We ran r2SCAN+rVV10 on a free-standing (001) slab of antipolar orthorhombic (Pbca) ZrO2 with 5 cation layers (indexed on a 10.1 × 5.3 × 5.1 Å cell, bare) (remark: not checked against measurements) and found that its average net cation charge from Bader analysis in cation layer 1 from the surface, mean of both surfaces is 2.59 e, its average net cation charge from Bader analysis in cation layer 2 from the surface, mean of both surfaces is 2.67 e and its average net cation charge from Bader analysis in cation layer 3 from the surface, mean of both surfaces is 2.68 e.
We ran r2SCAN+rVV10 on a free-standing (100) film of 6 cation layers cut from non-polar orthorhombic (Pbcn) Hf0.5Zr0.5O2 (indexed on a 4.9 × 5.7 × 5.2 Å cell, Hf and Zr in alternate planes, at -1.5% biaxial strain, bare) (remark: not checked against measurements; it may have no barrier to the lower form; only metastable) and found that its cation Bader charge averaged over cation layer 1 (layer 1 at the face with the higher vacuum level) is 2.57 e, its cation Bader charge averaged over cation layer 2 (layer 1 at the face with the higher vacuum level) is 2.65 e, its cation Bader charge averaged over cation layer 3 (layer 1 at the face with the higher vacuum level) is 2.67 e, its cation Bader charge averaged over cation layer 4 (layer 1 at the face with the higher vacuum level) is 2.68 e, its cation Bader charge averaged over cation layer 5 (layer 1 at the face with the higher vacuum level) is 2.66 e and its cation Bader charge averaged over cation layer 6 (layer 1 at the face with the higher vacuum level) is 2.56 e.